When C$_3$AsN$_3$F$_8$ (C2/c) is calculated with an optimally tuned hybrid (PBE-based), the tuned fraction of short-range exact exchange is 42.6 % and the spread of the Wannier function used for tuning is 3.42 Å².

When ordered Mg$_{0.75}$Zn$_{0.25}$O (C2/m) is calculated with r2SCAN, the formation energy per atom is -2.62 eV per atom.

When OsIrSiP$_3$ (Pm) is calculated with r2SCAN, the net magnetization is 0.00 μ_B/atom.

We ran r2SCAN on KGdSnO$_4$ (P$\bar{4}$2$_1$m) and found that its formation energy per atom is -2.48 eV per atom.